compound  symmetry  system  method  remark  result
Si  Fd-3m  magnesium on the silicon site at the undissociated 60° dislocation, Burgers vector 1/2⟨110⟩, line along ⟨110⟩, glide plane (111), core structure: glide set, with a 5/7 ring and its core atoms paired along the line, one defect per 15.4 Å of line  DFT (r2SCAN)  this method missed its lab check  binding energy to the dislocation in charge state +1 (positive = attractive) 1.86 eV; binding energy to the dislocation in charge state 0 (positive = attractive) 1.85 eV; binding energy to the dislocation in charge state -1 (positive = attractive) 1.62 eV
SiC  P6$_3$mc  substitutional Ga on the Si site at the Si-core vacancy-type Frank partial, 4H polytype, b = 1/4[0001], u = ⟨11-20⟩, stacking-fault plane (0001), lowest-energy core model found, linear defect density 1 per 12.3 Å  DFT (r2SCAN)  this method missed its lab check in Si; the clean core has a lower form, which was corrected for  binding energy to the dislocation (positive = attractive) for a mid-gap Fermi level, charge state 0 at the core and -1 in the bulk 1.00 eV; binding energy to the dislocation in charge state 0 (positive = attractive) 2.18 eV; binding energy to the dislocation in charge state -1 (positive = attractive) 0.73 eV